First-principles data

r2SCAN+rVV10 gives Ca2PdI2 (space group P-3m1) an atomic volume of 33 Å3/atom.
r2SCAN+D3 gives Sb2OCl8 (space group P-1) a mass per unit volume of 3.00 g cm⁻³.
DFT-r2SCAN gives GdCu2O4 (space group C2/c) an E_f of -1.9 eV/atom.
DFT-PBE gives Rb2LiAgTe2 (space group P-4m2) a net magnetic moment μ of 0.0 Bohr magnetons per atom.
r2SCAN+U predicts that Hg2MnF6 (space group I4/m) has a mass per unit volume of 4.96 g cm⁻³ and a ΔE vs. competing phases of 157 meV atom⁻¹.
PBE+U gives MnV2O5 (space group P-1) a mass per unit volume of 3.87 g cm⁻³.
DFT-r2SCAN gives Rh2CuGa (space group Fm-3m) an ε_d of occupied Cu states of -2.44 eV.
an independent-particle absorption spectrum (r2SCAN+rVV10, shifted to HSE06's gap) predicts that Bi2CuO2I3 (space group P4/nmm) (gap: HSE06, wavelength: 589, thickness: 500) has a calculated energy of the absorption threshold above the fundamental gap of 1.36 eV, a polarization-dependent absorption edge shift of 0.01 eV, an α at λ = 589 nm of 0.57 per μm, a maximum theoretical power conversion efficiency (PCE) of a solar absorber layer 500 nm thick of 10.3 %, a refractive index at a wavelength of 589 nm of 2.72 and a Δn(589 nm) of 0.137.
r2SCAN+U predicts that Fe2SbO6 (space group P42/mnm) has a largest site-resolved magnetic moment of 3.83 μB, a saturation magnetic polarisation J_s of 0.00 T and a magnetic energy difference ΔE = E_other − E_FM (lowest-energy other order) of -16 meV per magnetic atom.
r2SCAN+rVV10 gives Tl3PS3 (space group R3m) a mass per unit volume of 6.86 g cm⁻³, a ΔE vs. competing phases of 44 meV atom⁻¹ and a crystal binding energy relative to isolated atoms of 3.25 eV/atom.
DFT-r2SCAN predicts that diboron trioxide (B2O3) (space group P2) has a net magnetic moment μ of 0.0 Bohr magnetons per atom.
DFT-r2SCAN gives KIr4Ge2 (space group Cmmm) (ISPIN = 1) an E_f of -0.1 eV/atom.
HSE06+D3 gives LiNbS2 (space group P63/mmc) a net magnetic moment μ of 0.0 Bohr magnetons per atom.
r2SCAN+rVV10 gives Cs3SrBr5 (space group C2/c) a mass per unit volume of 3.89 g cm⁻³, a ΔE vs. competing phases of 22 meV atom⁻¹ and a crystal binding energy relative to isolated atoms of 3.46 eV/atom.
r2SCAN+rVV10 gives KUOF5 (space group I4mm) a mass per unit volume of 3.18 g cm⁻³, a ΔE vs. competing phases of 75 meV atom⁻¹ and a crystal binding energy relative to isolated atoms of 5.17 eV/atom.
DFT-r2SCAN predicts that ZrRu2Si2 (space group I4/mmm) has an atomic volume of 16 Å3/atom.
PBE0 predicts that GaTaF6 (space group Fm-3m) has a calculated band gap E_g of 6.5 eV.
DFT-r2SCAN gives MgMn2N2 (space group I4/mmm) a largest site-resolved magnetic moment of 3.38 μB, a saturation magnetic polarisation J_s of 0.00 T, a modulus of the electron spin polarization P(E_F) of 0.0 % and a magnetic energy difference ΔE = E_other − E_FM (lowest-energy other order) of -144.5 meV per magnetic atom.
DFT-r2SCAN gives LaLuTa2O8 (space group C2) a net magnetic moment μ of 0.0 Bohr magnetons per atom.
r2SCAN+U predicts that NaMgMn(PO4)2 (space group Cm) has an E_f of -2.5 eV/atom.
r2SCAN+rVV10 predicts that Au2P3 (space group C2/m) has a B_0 of 99 GPa.
DFT-HSE06 gives La2Lu4O9 (space group C2/m) a calculated lowest direct bandgap of 5.42 eV.
DFT-r2SCAN gives MgInAlF6 (space group Imma) (ISPIN = 1) an atomic volume of 14 Å3/atom.
DFT-PBE predicts that Cs2RbBiF6 (space group Fm-3m) has an E_f of -2.6 eV/atom.
DFT-r2SCAN predicts that PuNi2Si2 (space group I4/mmm) has a largest site-resolved magnetic moment of 4.80 μB, a saturation magnetic polarisation J_s of 0.00 T, a modulus of the electron spin polarization P(E_F) of 0.0 % and a magnetic energy difference ΔE = E_other − E_FM (lowest-energy other order) of -49 meV per magnetic atom.
DFT-HSE06 predicts that potassium heptafluoroprotactinate(V) (K2PaF7) (space group C2/c) has a calculated lowest direct bandgap of 6.36 eV.
DFT (LDA) predicts that BaZnAl (space group Pnma) has a mass per unit volume of 5.36 g cm⁻³ and a DOS(E_F) of 0.72 per eV per atom.
PBEsol+DMFT at 600 K gives BaYMn2O5 (space group P4/mmm) (double counting: following, kelvin: 600) a minimum of the magnetic-ion character at the VBM and at the CBM (DMFT, 0 if gapless or if the gap is set by a wide band) of 0.0 % and an average long-lived magnetic moment of the Mn atoms from DMFT of 4.3 μB.
DFT-HSE06 gives RbBr3 (space group Pnma) a calculated band gap E_g of 3.3 eV.
DFT-r2SCAN predicts that LuZrN2 (space group R-3m) has a mass per unit volume of 9.74 g cm⁻³, a crystal binding energy relative to isolated atoms of 6.92 eV/atom and a DOS(E_F) of 0.24 per eV per atom.
DFT-PBE predicts that TaReGe (space group Ima2) (compare: mixture) has a V_atom (PBE) of 15.88 Å3/atom and a ΔE_f (PBE) of -0.171 eV/atom.
r2SCAN+U+rVV10 gives KMn2O3(OH) (space group P21/m) an E_f of -1.8 eV/atom.